formula, space group, system, method, remark, result
Pt4 Si4 Ti3, C2/m, -, r²SCAN, -, unit-cell edge length a 7.809 Å; b lattice parameter 12.63 Å; c-axis length 3.894 Å
Au3Cu, Pm-3m, "Be substituting for Au, 1 in 24", HSE, -, ΔE_sub 0.37 eV
Ir1 Nb1, Pmma, "Cu-for-Nb substitution (site 2 of 2), 1 in 12", r²SCAN+SOC, -, average DOS within approximately ±0.4 eV of the Fermi level 0.758 states/eV per atom
ScHfP2, I41/amd, -, r²SCAN, -, unit-cell edge length a 5.252 Å; c-axis length 10.55 Å
Zr2Si, P-62m, -, DFT-LDA, -, average DOS within approximately ±0.4 eV of the Fermi level 0.809 states/eV per atom
CsK2Br3, P-3m1, "neutral Br vacancy (next to 3 Cs and 3 K), 24-atom cell", evGW0@r²SCAN, -, computed largest eigenvalue gap in the neighborhood of the Fermi level 4.264 eV; computed electronic gap between occupied and empty levels 2.007 eV
delta′-NbN, P63/mmc, "In substituting for Nb, 1 in 18", rev-vdW-DF2, -, average DOS within approximately ±0.4 eV of the Fermi level 0.273 states/eV per atom
As4 B5 Ga3 N4, Cm, -, rev-vdW-DF2, doubtful, average DOS within approximately ±0.4 eV of the Fermi level 0.129 states/eV per atom